AuScTe3 (space group P-1) by r2SCAN+rVV10 -> mass density 6.93 g/cc, formation energy with respect to competing phases 110 meV atom⁻¹, E_coh 3.76 eV/atom, density of states at the Fermi level 0.30 per eV per atom
Rb3TlAt4 (space group R-3m) by r2SCAN+rVV10 -> mass density 5.40 g/cc, formation energy with respect to competing phases 11 meV atom⁻¹
Y7B3 (space group P3) by DFT-r2SCAN -> mass density 4.48 g/cc, formation energy with respect to competing phases 46 meV atom⁻¹, E_coh 4.98 eV/atom, density of states at the Fermi level 0.67 per eV per atom
PAt3O4 (space group P4/nmm) by r2SCAN+rVV10 -> mass density 5.36 g/cc, formation energy with respect to competing phases 0 meV atom⁻¹
Cr(BF4)F2 (space group P21/m) by r2SCAN+U -> mass density 2.72 g/cc, formation energy with respect to competing phases 54 meV atom⁻¹
IrMoO6 (space group Pn-3) by r2SCAN+U -> mass density 6.36 g/cc, formation energy with respect to competing phases 99 meV atom⁻¹, density of states at the Fermi level 0.13 per eV per atom
KBa3CrTiRu2O12 (space group Cmme) by DFT-r2SCAN -> mass density 6.32 g/cc, formation energy with respect to competing phases 51 meV atom⁻¹, E_coh 5.48 eV/atom
NiRuTaTe2 (space group Pnma) by r2SCAN+rVV10 -> mass density 9.81 g/cc, formation energy with respect to competing phases 66 meV atom⁻¹, E_coh 5.33 eV/atom, density of states at the Fermi level 0.52 per eV per atom
Gd2Ni2O5 (space group P21/m) by r2SCAN+U -> mass density 7.86 g/cc, formation energy with respect to competing phases 152 meV atom⁻¹
Fe7Ta3O18 (space group P312) by DFT-r2SCAN -> mass density 6.04 g/cc, E_coh 5.98 eV/atom
K2BaBi3MnFe5O15 (space group Pmmn) by DFT-r2SCAN -> mass density 6.65 g/cc, formation energy with respect to competing phases 39 meV atom⁻¹, E_coh 4.69 eV/atom
PtSnS2 (space group Pc) by r2SCAN+rVV10 -> mass density 7.45 g/cc, formation energy with respect to competing phases 40 meV atom⁻¹, E_coh 4.49 eV/atom